Simulation summary

* Li2AgAuHfS4 (I222): DFT (PBEsol) orientationally averaged effective hole mass (harmonic average) 0.738 m_0, Hill-averaged shear modulus GH 17.16 GPa, isotropic Young's modulus in the Voigt–Reuss–Hill (VRH) scheme 44.23 GPa, ν (Hill average) 0.289, longitudinal acoustic velocity (polycrystalline average) 3.262 km/s
* Hg2SnSiAs4 (I-4): DFT (PBEsol) computed band gap Eg 0.00 eV
* CsK4H5 (C2/m): GW (G0W0 from PBEsol) computed band gap Eg 5.00 eV
* Hf2V2N3 (I4/mmm): MACE-MPA-0 (machine-learned potential) elastic constant C44 78.41 GPa, ν (Hill average) 0.293, longitudinal acoustic velocity (polycrystalline average) 5.787 km/s, polycrystalline shear wave velocity 3.129 km/s, ΘD (elastic) 457.7 K